InGaB3P5 [Cm]
functional: MACE-MPA-0 (machine-learned potential)
lowest optical phonon at the zone centre (negative if imaginary): 62.91 cm⁻¹

tetragonal SrMg2In2 [I4/mmm, tetragonal]
functional: PET-MAD-S 1.6 (machine-learned potential)
remark: doubtful: it relaxed to a cell whose proportions differ from the given one's by over 8%
lowest optical phonon at the zone centre (negative if imaginary): -29.48 cm⁻¹

hexagonal ordered Mo0.75W0.25N [P-6m2, hexagonal], ε_[11-20] = +0.8%, uniaxial
functional: GGA-PBEsol
lowest optical phonon at the zone centre (negative if imaginary): 122.7 cm⁻¹

tetragonal ZrSnO4 [I-4m2, tetragonal], ε_biax = +2.4% in the (001) plane
functional: r²SCAN
lowest optical phonon at the zone centre (negative if imaginary): 141.2 cm⁻¹
mean lattice thermal conductivity at 300 K: 18.87 W/(m K)
lattice thermal conductivity across the c axis at 300 K: 22.00 W/(m K)
mean lattice thermal conductivity at 300 K with a single isotope of each element: 19.23 W/(m K)